Calculated properties

Task: estimate the BEEF-vdW result for a neutral Pt-on-Rh antisite (4-fold site) in Ca2Rh3PtSn4 (space group P-4m2) (30-atom cell).
Answer: DOS within ~0.4 eV of E_F 0.584 states/eV per atom